Calculated properties

* monoclinic TlCrI4 (space group No. 15): r2SCAN+U+rVV10 magnetization M 0.00 μB per atom
* ScHf3Co4 (space group Pmmm): r2SCAN magnetization M 0.39 μB per atom
* monoclinic K2UTe2Se (space group No. 12): r2SCAN+rVV10 magnetization M 0.33 μB per atom
* cubic Sr2NbMoO6 (space group No. 225): r2SCAN+U magnetization M 0.00 μB per atom
* orthorhombic EuCu4Ga (space group No. 65): r2SCAN magnetization M 0.00 μB per atom
* cubic EuMgNiH4 (space group No. 198): r2SCAN magnetization M 1.00 μB per atom
* tetragonal La5ZnGe2 (space group No. 140): r2SCAN magnetization M 0.09 μB per atom
* tetragonal Ti2AuZn (space group No. 123): r2SCAN magnetization M 0.00 μB per atom